Simulation summary

ωB97M-V/SMD//B3LYP-D4 with no outer waters run on aqueous-phase [CeF2(OH)(H2O)5]+, dodecahedral, S = 0 finished: minimum cerium–fluorine Wiberg bond index = 0.89, max Wiberg BO for Ce–F bonds = 0.90, Ce–OH Wiberg bond index = 1.15, smallest Ce–O(water) Wiberg bond index (WBI) = 0.28, max Wiberg BO for Ce–aqua bonds = 0.33